Computed values

Formula	Symmetry	System	Method	Result
NpOSe	P4/nmm	(100) surface, 3.8 Å film	PBEsol+SOC	magnetization M 0.88 μB/atom
Ir (iridium)	P6₃/mmc	(0001) facet, 15.5 Å slab	r2SCAN+SOC	average DOS within approximately ±0.2 eV of the Fermi level 1.213 states/eV per atom